First-principles data

Crystal; Space group; System; Theory; Remark; Result
tetragonal Ca₂Pd₃AgSb₄; P4̄m2; neutral Ca antisite on the Pd site (Ca_Pd) (5-fold site), 30-atom simulation cell; DFT-PBEsol; -; near-Fermi-level density of states (DOS, window half-width ≈ 0.4 eV) 0.410 states/eV per atom
tetragonal Na₂Fe₂OSe₂; I4/mmm; (100) face, 10.0 Å thick film; DFT-PBEsol; -; surface formation energy 0.6 J m⁻²
tetragonal ordered Cd₀.₄Hg₀.₄Zn₀.₂Te; I4̄m2; (100) face, 9.1 Å thick film; DFT-HSE06; -; electron affinity χ 3.9 eV
monoclinic ordered ZrSe₀.₅Te₁.₅; Pm; sheet, 2-layer slab; rev-vdW-DF2; -; near-Fermi-level density of states (DOS, window half-width ≈ 0.2 eV) 0.245 states/eV per atom
AlB2-type scandium diboride; -; Sr substituting for Sc (Sr_Sc), 1/8 substitution; DFT-r2SCAN; -; ΔE_sub 4.8 eV
monoclinic In₅N₄P; Cm; S substituting for N (S_N) (site 4 of 4), 1/12 substitution; r2SCAN+SOC; -; near-Fermi-level density of states (DOS, window half-width ≈ 0.4 eV) 0.087 states/eV per atom
In3Te; P4/mmm; (110) surface, 5.6 Å film; HSE03; -; near-Fermi-level density of states (DOS, window half-width ≈ 0.2 eV) 0.467 states/eV per atom
tetragonal Ni₂MnFe; P4/mmm; -; DFT-PBEsol; -; net spin moment 1.3 μ_B/atom
orthorhombic YZr₂Ga; Cmcm; (110) face, 4.2 Å thick film; r2SCAN+SOC; doubtful; near-Fermi-level density of states (DOS, window half-width ≈ 0.2 eV) 1.319 states/eV per atom
orthorhombic ferric antimonate; Cmmm; -; DFT-r2SCAN; -; bulk modulus 201 GPa
rhombohedral Y₃ZrO; R3̄m; Hf substituting for Zr (Hf_Zr), 1/7 substitution; DFT-PBEsol; -; ΔE_sub 0.2 eV
rhombohedral TlCoB₂O₆; R3̄; neutral Co antisite on the B site (Co_B), pure-element reservoirs, 30-atom supercell; DFT-PBEsol; -; ΔE_f 3.6 eV